DFT results

reaction acac* → CH3C(O)CHC(CH2)O* + H* on Ni/Si-terminated NiSi(010) (axes b < a < c), acac: acetylacetonate | harmonic transition-state theory on RPBE//rev-vdW-DF2 | log10 of the forward rate coefficient in s⁻¹ at 200 °C: 0.4 | log10 of the forward rate coefficient in s⁻¹ at 300 °C: 2.6 | log10 of the forward rate coefficient in s⁻¹ at 400 °C: 4.1 | log10 k_b (s⁻¹ per site, unit coverages) at 300 °C: 2.6
alpha-aluminium oxide, H in an interstitial position, charge -1, S6 symmetry, local vibrational mode: the 2nd highest of 2, a bend or wag of H across its bonds to Al and Al, 2-fold degenerate | r²SCAN | Δω_harm (H→D at the defect): -376.5 cm⁻¹ | harmonic isotopic frequency ratio ω_H/ω_D (D substituted for the H atom of the defect): 1.369
amorphous ternary oxide containing indium and zinc in a mole ratio of 1 to 3, Zn atom (with a share of the trapped electrons; neighbours O at 1.98, 2.06 and 2.07 Å; nearest metal Zn at 2.61 Å; 1.7 Å from the defect) at an O vacancy (charge 0; the missing O was bonded to 1 In and 3 Zn; nearest metals Zn at 1.7 Å, Zn at 1.8 Å, In at 2.0 Å, Zn at 2.4 Å and In at 3.3 Å) | LAK on r2SCAN geometries (remark: such values missed their lab check; a learned potential made the glass) | ⁶⁷Zn quadrupolar coupling constant C_Q: 11.4 MHz | asymmetry parameter η of the electric field gradient tensor: 0.66
[Au(S2O3)(H2O)]− in water, linear, singlet, ligand bound by 1 S; ligand, in any protonation state: thiosulfate | B3LYP-D4/C-PCM with no outer waters | max. harmonic vib. freq.: 3794 cm⁻¹
gaseous WF3, name: tungsten trifluoride | ωB97M-V//ωB97X-D3(BJ) (remark: a ground state's spin is unsure) | tungsten 5d content of the orbital vacated by vertical electron removal: 80 % | fluorine 2p content of the orbital vacated by vertical electron removal: 16 % | root-mean-square radius of the orbital emptied on vertical ionisation: 1.2 Å
H-terminated Si(110) (apart from the reaction site), loss peak (mostly the Si-H stretch of SiH bonded to three Si) in the infrared difference spectrum (after less before, reacting groups only, field normal to the surface, 20 cm-1 line width) of the step SiH3CH3(g) → SiH2CH3* + H* (at two bonded surface atoms (bare Si and bare Si)), 1.3 nm² cell | r2SCAN+rVV10 (remark: not checked against measurements; this method's intensities are noisy on Si and Ge, and weak ones by twofold or more; the product may have lower forms) | per-cell reduction in infrared intensity I_IR, from peak height as a single-line equivalent: 4.8 km/mol
wurtzite BeO with Zn on 50% of the cation sites, stress-free, one quasi-random Be24Zn24O48 cell | HSE (remark: not checked against measurements) | clamped static relative permittivity perpendicular to the c axis: 8.87 | static dielectric constant parallel to c at constant strain, ε_∥^S: 9.35 | ordinary component of the high-frequency dielectric tensor, E ⊥ c: 3.36 | ε_zz^∞ (z ∥ c): 3.42
solid Zn(hfac)2, molecular crystal, space group C2/c, 4 formula units per primitive cell, an ordered model of a disordered crystal | rev-vdW-DF2 (remark: this method missed its lab check on differences between like compounds; melting and decomposition are ignored; this method overstates metal-organics' vapor pressures, on average over tenfold; a very soft mode may overstate the entropy and pressure; this functional's sublimation energies depend on the pseudopotentials) | log10 of the vapor pressure in Pa at 25 °C: 0.1 | log10 of the vapor pressure in Pa at 75 °C: 2.7 | log10 of the vapor pressure in Pa at 125 °C: 4.6 | T_subl at p_sat = 1 Torr: 336 K